Calculated properties

## BaYCuCoO5 (P4mm)
r2SCAN results
mean spins with what they induce (Cu): 0.64 μB
mean spins with what they induce (Co): 3.57 μB

## CrSnVO6 (P42nm)
r2SCAN+U results
mean spins with what they induce (Cr): 3 μB

## Li4NiTaO6 (C2)
r2SCAN+U results
mean spins with what they induce (Ni): 1 μB

## ordered Cs1.5Rb0.5RuO4 (P-3m1)
r2SCAN results
mean spins with what they induce (Ru): 2 μB

## Ba2TiTaO6 (Immm)
r2SCAN+U results
mean spins with what they induce (Ti): 1 μB

## Sr2CuO2F2 (I4/mmm)
r2SCAN results
mean spins with what they induce (Cu): 0.61 μB

## La8FeIn2 (C2/m)
r2SCAN results
remark: With all its spins parallel, the crystal lies 6.3 meV per spin above this order in r2SCAN, which is far less than in the model. So its spins don't follow the model, and none of these values can be relied on
mean spins with what they induce (Fe): 1.07 μB

## LiWMoO3(PO4)2 (Cm)
r2SCAN+U results
mean spins with what they induce (Mo): 1 μB

## AgPd(SO4)2 (C2/m)
r2SCAN results
mean spins with what they induce (Pd): 1 μB

## Zr2VAg (P4/mmm)
r2SCAN results
mean spins with what they induce (V): 1.67 μB

## RbBa2Os3O12 (R-3m)
r2SCAN results
mean spins with what they induce (Os): 0.33 μB

## Ba2RuF8 (C2/m)
r2SCAN results
mean spins with what they induce (Ru): 2 μB

## 2H-cuprous ferrite (P63/mmc)
r2SCAN+U results
mean spins with what they induce (Fe): 5 μB

## MnSnWO6 (P-31c)
r2SCAN+U results
mean spins with what they induce (Mn): 5 μB

## Ca2MnTaO6 (P21/c)
r2SCAN+U results
mean spins with what they induce (Mn): 4 μB

## VCo6Si (P4/mmm)
r2SCAN results
mean spins with what they induce (V): 1.45 μB

## CaIrO3 (Cmcm)
r2SCAN results
mean spins with what they induce (Ir): 0.90 μB

## K3FeF6 (Fm-3m)
r2SCAN+U results
mean spins with what they induce (Fe): 5 μB

## GaHfMoO6 (P42nm)
r2SCAN+U results
mean spins with what they induce (Mo): 1 μB

## Ag2Co2F7 (I41/amd)
r2SCAN results
mean spins with what they induce (Co): 3.57 μB

## pyrochlore Lu2V2O7 (Fd-3m)
r2SCAN+U results
mean spins with what they induce (V): 1 μB

## Tl3RhF7 (P1)
r2SCAN+rVV10 results
mean spins with what they induce (Rh): 1 μB

## Cs3MnS3 (Cmce)
r2SCAN results
mean spins with what they induce (Mn): 3.83 μB

## Cu(OH)Cl (P21/c)
r2SCAN+U+rVV10 results
mean spins with what they induce (Cu): 1 μB